{"formula": "gaseous AsO2(OH)", "case": "name: hydroxodioxoarsenic", "xc": "binary-encounter-Bethe (BEB) theory on G0W0 levels//ωB97X-D3(BJ)", "remark": "not checked against measurements", "electron energy at the peak of the ionization cross section [eV]": 91}